compound  space group  case  functional  remark  result
ordered Hf₀.₅Zr₀.₅O₂  Pc  W_Hf–Si_Hf complex, ordered phase of the alloy, minimum-energy defect configuration at each q  r2SCAN meta-GGA  the supercell may bias an open shell's anisotropy; not checked against measurements  strain derivative of the formation energy in charge state 0 under tensile biaxial strain in the (001) plane -82 meV/%; strain coefficient of the formation energy for uniaxial stress along [100], tension positive, charge state q = 0 -67 meV/%
vacant O site near the interface of orthorhombic-phase Hf₀.₅Zr₀.₅O₂(100) on amorphous SiO₂  -  located 1.8 Å inside the orthorhombic Hf₀.₅Zr₀.₅O₂ layer from interface 2  TASK  one site in one model; a metastable level in HSE06; the same calculation in HSE06 missed its lab check  ε(0/-1) − E_VBM (orthorhombic Hf₀.₅Zr₀.₅O₂) 4.62 eV; ε(-1/-2) − E_VBM (orthorhombic Hf₀.₅Zr₀.₅O₂) 4.41 eV